Computed values

At the DFT-HSE06 level, a complex of a H interstitial and F on the O site (H_i–F_O) in alpha-quartz germanium oxide (charge +1, spin 1/2, about C1 symmetry, nucleus: Ge with 3 O at 1.76 to 1.94 Å, part of the defect and with the most spin) (remark: this charge is never the stable one) shows a ⁷³Ge quadrupolar coupling constant of -68.1 MHz, an EFG asymmetry parameter η of 0.05, a site spin magnetisation (Voronoi-cell integration) of 0.477 electrons, a Ns↑ − Ns↓ in the atom's PAW sphere of 0.239 electrons, a PAW-sphere p spin population of the atom of 0.140 electrons and a d-orbital spin population in the atom's PAW sphere of 0.003 electrons.